Simulation summary

With r²SCAN, we obtain for V2Rh5Pt (space group Amm2) a mean Bader charge (V) of 1.31 e, a mean Bader charge (Rh) of -0.37 e and a mean Bader charge (Pt) of -0.77 e.
Calculations on TaMn2Ga5 (space group I4/mmm) with r²SCAN yield a sizes of spin moments (with spin-orbit coupling, Mn) of 3.12 μB and a net spin moment (with spin-orbit coupling) of 5.90 μB per formula unit.